Crystal  Space group  Functional  Result
SnZn4Se5  Imm2, No. 44  PET-OMat-S (machine-learned potential)  formation energy -0.58 eV/atom
Sr2CuIn3  Cm, No. 8  HSE  computed band gap 0.00 eV